Calculated properties

HSE06 on r2SCAN geometries run on non-crystalline InGaZnO4, Ga atom (with a share of the trapped electrons; neighbours O at 1.85, 1.86 and 1.93 Å; nearest metal Zn at 2.55 Å; 3.03 Å from the defect) at interstitial H (charge -1; as a hydroxyl; nearest metals Zn at 2.5 Å, Zn at 2.5 Å, Ga at 2.7 Å, In at 2.9 Å and Ga at 3.0 Å) (remark: such values missed their lab check; a learned potential made the glass; it may ionize in a larger cell; metals trap two of the electrons, and in HSE06 such forms are almost never as stable as charge +1) finished: nuclear quadrupole coupling constant C_Q of ⁷¹Ga = 14.7 MHz, asymmetry ηQ of the quadrupole coupling tensor = 0.62